Simulation summary

PBEsol gives MgAl2Se4 (space group I-42m, no. 121) a second-order elastic constant C33 of 47.91 GPa, a second-order elastic constant C44 of 20.07 GPa and a Poisson's ratio (Hill) of 0.299.
PBEsol predicts that TiAgAu (space group I4mm, no. 107) has a second-order elastic constant C33 of 258.0 GPa, a second-order elastic constant C44 of 78.60 GPa and a largest on-site spin moment of 0.302 μB.
HSE06+D3(BJ) gives Hf2ZrS4Te2 (space group P3m1, no. 156) a second-order elastic constant C33 of 57.21 GPa, a second-order elastic constant C44 of 16.95 GPa and a Poisson's ratio (Hill) of 0.211.
PBEsol gives Zr2Hf3Ir (space group R-3m, no. 166) a second-order elastic constant C33 of 256.3 GPa, a second-order elastic constant C44 of 62.71 GPa, a polarization-averaged intraband plasma energy of 3.509 eV, a ħω_p,ab of 3.228 eV, a Drude plasma frequency for light polarized along c of 4.014 eV and a direction-averaged ρλ of 14.20 10⁻¹⁶ Ω m².
PBEsol gives Zr2Si2TeSe (space group P4mm, no. 99) a second-order elastic constant C33 of 82.26 GPa, a second-order elastic constant C44 of 68.06 GPa, a direction-averaged ρλ of 77.72 10⁻¹⁶ Ω m², a basal-plane resistivity scaling figure of merit (ρ0λ) of 55.11 10⁻¹⁶ Ω m², a Poisson's ratio (Hill) of 0.198 and a longitudinal wave speed cL in a polycrystal of 5.257 km s⁻¹.
PBEsol predicts that LaRhGa5 (space group P4/mmm, no. 123) has a second-order elastic constant C33 of 162.1 GPa, a second-order elastic constant C44 of 53.50 GPa, a Poisson's ratio (Hill) of 0.256, a longitudinal wave speed cL in a polycrystal of 4.643 km s⁻¹, an isotropic aggregate VS of 2.658 km s⁻¹ and a Debye temperature ΘD from the average sound velocity of 329.8 K.
r²SCAN gives YOs2Al2B (space group P4/mmm, no. 123) a second-order elastic constant C33 of 284.7 GPa, a second-order elastic constant C44 of 71.97 GPa, a Poisson's ratio (Hill) of 0.246, a longitudinal wave speed cL in a polycrystal of 5.818 km s⁻¹, an isotropic aggregate VS of 3.378 km s⁻¹ and a Debye temperature ΘD from the average sound velocity of 443.1 K.
PBEsol predicts that SrMoAsO6 (space group P312, no. 149) has a second-order elastic constant C33 of 106.6 GPa, a second-order elastic constant C44 of 35.09 GPa, a Poisson's ratio (Hill) of 0.313, a longitudinal wave speed cL in a polycrystal of 5.692 km s⁻¹, an isotropic aggregate VS of 2.969 km s⁻¹ and a Debye temperature ΘD from the average sound velocity of 417.0 K.
PBEsol gives HfZr3Ge2N2 (space group P3m1, no. 156) a second-order elastic constant C33 of 274.4 GPa, a second-order elastic constant C44 of 125.2 GPa, a Poisson's ratio (Hill) of 0.282, a longitudinal wave speed cL in a polycrystal of 5.833 km s⁻¹, an isotropic aggregate VS of 3.214 km s⁻¹ and a Debye temperature ΘD from the average sound velocity of 429.2 K.
PBEsol gives Hf2Mo2CN3 (space group P4/mmm, no. 123) a second-order elastic constant C33 of 606.7 GPa, a second-order elastic constant C44 of 107.6 GPa, a Poisson's ratio (Hill) of 0.285, a longitudinal wave speed cL in a polycrystal of 6.683 km s⁻¹, an isotropic aggregate VS of 3.663 km s⁻¹ and a Debye temperature ΘD from the average sound velocity of 551.0 K.
PBEsol gives Ni6InSn (space group P-6m2, no. 187) a second-order elastic constant C33 of 328.4 GPa, a second-order elastic constant C44 of 61.25 GPa, a Poisson's ratio (Hill) of 0.329, a longitudinal wave speed cL in a polycrystal of 5.342 km s⁻¹, an isotropic aggregate VS of 2.697 km s⁻¹ and a Debye temperature ΘD from the average sound velocity of 388.5 K.
HSE06 gives Ti2HfC (space group P6_3/mmc, no. 194) a second-order elastic constant C33 of 247.0 GPa, a second-order elastic constant C44 of 65.39 GPa, a Poisson's ratio (Hill) of 0.262, a longitudinal wave speed cL in a polycrystal of 5.704 km s⁻¹, an isotropic aggregate VS of 3.241 km s⁻¹ and a Debye temperature ΘD from the average sound velocity of 432.6 K.
rVV10 gives TiSnTaS6 (space group P3m1) a second-order elastic constant C33 of 44.72 GPa, a second-order elastic constant C44 of 10.96 GPa and a Poisson's ratio (Hill) of 0.251.
PBEsol gives CaScSb (space group I4/mmm) a second-order elastic constant C33 of 103.5 GPa, a second-order elastic constant C44 of 28.08 GPa, a Poisson's ratio (Hill) of 0.259, a longitudinal wave speed cL in a polycrystal of 4.653 km s⁻¹, an isotropic aggregate VS of 2.655 km s⁻¹ and a Debye temperature ΘD from the average sound velocity of 294.0 K.
rVV10 predicts that Pt3S2Se4 (space group P-3m1) has a second-order elastic constant C33 of 35.42 GPa, a second-order elastic constant C44 of 27.14 GPa and a Poisson's ratio (Hill) of 0.246.
PBEsol gives CsBaAs (space group P4/nmm, no. 129) a second-order elastic constant C33 of 30.89 GPa, a second-order elastic constant C44 of 4.63 GPa, a Poisson's ratio (Hill) of 0.324, a longitudinal wave speed cL in a polycrystal of 2.534 km s⁻¹, an isotropic aggregate VS of 1.292 km s⁻¹ and a Debye temperature ΘD from the average sound velocity of 121.9 K.